Computed values

Crystal	Symmetry	Theory	Theoretical direct band gap [eV]
In3AlSb4	Amm2	revTPSS	0.194